Computed values

Compound & Method & Remark & ρ [g/cm3] & Young's modulus (Y) [GPa] & Mean cationic coordination number ⟨CN⟩ & Average bond length d_avg [angstrom] & Formation energy per atom (E_form) [eV per atom] \\
\hline
amorphous Hf39Ti38Al23 oxide & r2SCAN+rVV10 & a learned potential made the glass & 6.215 & 153 & 5.76 & 1.993 & -3.46 \\